Simulation summary

- cubic SrTiO3 in Pm-3m, La on Ti's site, with the pure elements as reservoirs: r²SCAN with HSE06 band edges (remark: not converged with the cell's size; not checked against measurements) midgap formation energy 4.48 eV, stable charge state q at midgap EF -1 e
- 4H-SiC, Pt incorporated on the Si sublattice, Wyckoff position 2b, coordinated by 4 C at an average distance of 1.89 Å, chemical potentials referenced to the elemental phases (Δμi = 0): rev-vdW-DF2 with HSE06 band edges (remark: not checked against measurements) midgap formation energy 5.27 eV, stable charge state q at midgap EF 0.00 e